DFT results

With r2SCAN, we obtain for Na4HfMo4O16 (I41/a) (remark: without LO-TO splitting) a top zone-centre optical mode of 959 cm^-1.
With r2SCAN, we obtain for ScHfSb (I4/mmm) a total magnetic moment per atom of 0.00 μB/atom.
Calculations on YThS2 (R-3m) (wavelength: 633, thickness: 10) with PBEsol yield a mean absorption cross section per unit volume of a small sphere in water at wavelengths from 700 to 1350 nm of 3.8 μm² per μm³ and an average interband ε2 from 800 to 2500 nm of 22.2.
Calculations on GaAlBiSb (R3m) (temperature: 300, grain: 50) with Boltzmann equation in PET-MAD (on a structure that the potential relaxed and DFT didn't) yield a mean LTC at room temperature (phonon Boltzmann equation, machine-learned force field) of 22.10 W m-1 K-1, a lattice thermal conductivity along the most conductive direction at room temperature from the Boltzmann transport equation with a machine-learned potential of 23.40 W m-1 K-1, a phonon thermal conductivity κph in the direction where it is lowest, from the Boltzmann equation with an ML potential at room temperature of 19.3 W m-1 K-1, an anisotropy factor κ_lat(max)/κ_lat(min) at room temperature from the BTE with MLIP force constants of 1.22, an average isotopically pure lattice thermal conductivity at room temperature (BTE, machine-learning potential) of 22.20 W m-1 K-1 and an average fractional linewidth Γ/ω at room temperature from the phonon BTE with an ML potential of 0.5 %.
With r2SCAN, we obtain for LaYSi2H2 (Amm2) a r2SCAN resistivity of a square wire of width 8 nm at room temperature of 39.0 μΩ cm.
Calculations on Ca2TiGeO6 (P21/c) with r2SCAN yield a total magnetic moment per atom of 0.00 μB/atom.
With rev-vdW-DF2, we obtain for Rb2O (rubidium oxide) (P-3m1) a barrier height for layer gliding of 2.03 meV/Å² and a barrier height for layer gliding (at the higher-barrier gap where there are two) of 2.03 meV/Å².
Calculations on SmInO3 (P63cm) (temperature: 300) with Boltzmann equation in r2SCAN yield a mean phonon thermal conductivity at room temperature calculated with the r2SCAN functional of 13.66 W m-1 K-1, a 300 K lattice thermal conductivity (LTC) in the lowest-κ direction from r2SCAN Boltzmann transport calculations of 13.47 W m-1 K-1, a ratio of maximum to minimum directional lattice thermal conductivity at room temperature from the Boltzmann transport equation with the r2SCAN functional of 1.04, a mean relative phonon linewidth at room temperature (r2SCAN) of 1.8 % and a fractional contribution of intermode tunnelling to κph at room temperature from the phonon Boltzmann equation in r2SCAN of 4 %.
Calculations on NaLuTi2O6 (R3) with HSE06 yield a mean atomic volume of 11.6 Å³/atom.
Calculations on YAg4 (I4/m) with r2SCAN yield an ωp,min over all directions of 4.38 eV, a max. eigenvalue of the ωp tensor of 4.76 eV, an rms group velocity of electrons at the Fermi energy of 6.50 10⁵ m/s, a resistivity scaling figure of merit ρ0 × λ of 17.2 10⁻¹⁶ Ω m², a ρ × λ (best axis) of 15.1 10⁻¹⁶ Ω m² and a ρ0λ along the worst transport axis of 18.6 10⁻¹⁶ Ω m².
Calculations on Li3CuTiSe4 (P-42m) (temperature: 600, doping: 21) with scattering in proportion to the density of states in r2SCAN yield an n-type Seebeck coefficient S (n = 10²¹ cm⁻³, T = 600 K, τ⁻¹ ∝ DOS) of -9 uV/K and a thermopower at 600 K for hole doping of 10²¹ cm⁻³ in the DOS scattering model of 105 uV/K.
As measured, SiO2 (P3221) has a thermal conductivity of 7.7 W/(m K) (α-quartz, 295 K). With Boltzmann equation in r2SCAN, we obtain for alpha-quartz silica (temperature: 300) a mean phonon thermal conductivity at room temperature calculated with the r2SCAN functional of 6.18 W m-1 K-1.
With PBE, we obtain for HfVGaC (P-6m2) a ΔHf of -0.55 eV per atom.
With r2SCAN+rVV10, we obtain for Ba2SrHg2 (P4/mbm) a highest magnetic moment on any atom of 0.10 Bohr magnetons, a magnetization of 0.04 T and an unsigned degree of spin polarisation at EF of 11 %.
Calculations on CaAgCd (Pnma) with r2SCAN yield a solar-weighted absorptance of a planar surface of 27 %, a localized surface plasmon resonance quality factor −ε1/ε2 at 350 nm of 0.76, a R(350 nm) of 51 %, a T_vis (daylight, 10 nm thick film) of 32 % and a variation of reflectance R with polarisation at 350 nm of 11 points.
With r2SCAN, we obtain for Ba3Al4Ge4 (Immm) a mean atomic volume of 25.7 Å³/atom.